First-principles data

crystal & system & functional & remark & harmonic frequency [cm^-1] \\
\hline
(101)-oriented alpha-cristobalite SiO$_2$ with 4.9 Q3 Si-OH surface sites per nm² & band of the Si-O stretch of O bonded to Ru and Si (one mode per cell) at the reacting site after the step O-H* + RuCpEt(CO)2 → O-Ru(C5H5)(CO)2* + C2H6, 1.6 nm² cell & PBEsol & such values missed their lab check in r2SCAN+rVV10; the product may have lower forms & 969 \\